C$_{2}$N$_{3}$Zr$_{5}$ in No. 12, (100)-oriented surface, slab thickness = 3.6 Å / DFT (PBEsol) / surface energy: 2.11 J/m²
SnGe4SeTe4 in Cm, neutral Se-on-Te antisite (site 2 of 4), 30-atom cell, from the pure elements / PET-MAD-S 1.6 (machine-learned potential) (remark: doubtful: it includes the strain energy of another functional's geometry) / formation energy: -0.08 eV
HfWTe8 in P422, (100) surface, 13.0 Å film / DFT (PBEsol) / work function: 4.76 eV
BiNaS$_{2}$ in No. 141 / SevenNet-l3i5 (machine-learned potential) / volume: 24.0 Å³ per atom
chalcopyrite MgN$_{2}$Si, neutral vacant Mg site, 32 atoms/cell / DFT (PBE) / net spin moment of the cell: 2 μB / largest spin moment on one atom: 0.304 μB
CdMgSe$_{2}$ in No. 156, (11-20)-oriented surface, slab thickness = 6.5 Å / DFT (PBEsol) / computed smallest direct gap: 2.313 eV
LiGaI4 in P-4m2 / rev-vdW-DF2 / volume: 34.6 Å³ per atom
S$_{2}$Se$_{2}$SnTa in No. 6, As-for-S substitution (next to 2 Sn and 1 Ta), 1 of 8 replaced / r²SCAN+D3(BJ) / density of states within about 0.4 eV of the Fermi level: 0.265 states/eV per atom
orthorhombic BaCl2 in Pnma, (001) surface, 18.7 Å film / rev-vdW-DF2 / ionization energy: 6.76 eV
chalcopyrite CdSnAs2 in I-42d / SevenNet-l3i5 (machine-learned potential) / formation energy: -0.14 eV per atom; vs experimental value: formation enthalpy -60.7 kJ/mol
Mg$_{2}$Si$_{2}$Zn in No. 13, (001)-oriented surface, slab thickness = 16.7 Å / DFT (PBEsol) / work function: 3.70 eV
CTaW in No. 156 / DFT (PBE) (remark: doubtful: it includes the strain energy of another functional's geometry) / formation energy: -0.38 eV per atom
Al$_{2}$Ga$_{3}$PSb$_{4}$ in No. 44, (100)-oriented surface, slab thickness = 8.5 Å / DFT (PBE) / ionization energy: 4.58 eV
famatinite Cu$_{3}$S$_{4}$Sb / optB88-vdW / density of states within about 0.4 eV of the Fermi level: 0.304 states/eV per atom
AlRu, (110)-cut slab, ~12 Å thick, outermost Al replaced by Mg / DFT (PBE) / density of states within about 0.2 eV of the Fermi level: 1.044 states/eV per atom
ZrSe2, sheet / DFT (PBE) / ionization energy: 5.62 eV
MgFe2O3 in I4/mmm, (001) surface, 19.3 Å film / DFT (PBE) (remark: doubtful: it includes the strain energy of another functional's geometry) / surface energy: 0.72 J/m²
InN$_{2}$Sc in No. 25 / GW (G0W0@PBE) / computed band gap: 2.25 eV
Ga$_{2}$STe, free-standing 2D crystal / HSE06@PBE (remark: doubtful) / electron affinity: 3.54 eV
GeIrNi in No. 129, Co-for-Ni substitution, 25% Co doping / DFT (PBEsol) / lattice constant a: 3.598 Å / lattice constant c: 6.054 Å / mean distance from the doped site to its 12 nearest neighbours: 2.555 Å / change in volume per atom: 0.063 %
rock-salt ZnO in Fm-3m, (001) surface, 13.0 Å film / PET-OMAD-S (machine-learned potential) / surface energy: 0.68 J/m²
rock-salt InN / DFT (PBE) / density of states within about 0.4 eV of the Fermi level: 0.026 states/eV per atom
O'3-NaNiO2 in C2/m, (100) surface, 10.0 Å film / PET-OMat-S (machine-learned potential) / surface energy: 1.06 J/m²
Cu3Au-type Ni$_{3}$Pt, (111)-oriented surface, slab thickness = 8.4 Å / PW91 (remark: doubtful: it includes the strain energy of another functional's geometry) / surface energy: 2.07 J/m²
Al$_{2}$MgO$_{6}$Ti in No. 164, neutral vacant O site (next to 1 Al), 40 atoms/cell / DFT (PBEsol) (remark: doubtful: the moment doesn't fit the electron count, so bands are partly filled on this k-mesh) / net spin moment of the cell: 0.865 μB / largest spin moment on one atom: 0.076 μB
AlAs$_{2}$Ga$_{3}$P$_{2}$ in No. 6 / DFT (PBE) / lattice constant a: 6.524 Å / lattice constant b: 3.965 Å / lattice constant c: 6.868 Å / density: 4.187 g/cm³ / mean distance to the nearest neighbour: 2.407 Å / β of the conventional cell: 90.02 °
NbP$_{2}$Ta in No. 44, neutral interstitial P, relative to the pure elements, supercell of 32 atoms / PET-OMAD-S (machine-learned potential) / formation energy: 3.03 eV
orthorhombic CuLa$_{2}$O$_{4}$, neutral vacant La site, relative to the pure elements, supercell of 28 atoms / AM05 (remark: doubtful: it includes the strain energy of another functional's geometry) / formation energy: 9.16 eV
CGeSi$_{2}$ in No. 156 / DFT (PBE) / volume: 15.5 Å³ per atom
TiNbO4 in I-4m2, (100) surface, 5.9 Å film / HSEsol / computed band gap: 0.00 eV
FeNi in No. 166, (11-20)-oriented surface, slab thickness = 8.8 Å / PW91 / magnetic moment: 1.69 μB per atom
Fe$_{6}$Ge$_{6}$Hf in No. 191, (10-11)-oriented surface, slab thickness = 11.3 Å / DFT (PBEsol) (remark: not the ground state) / surface energy: 1.72 J/m²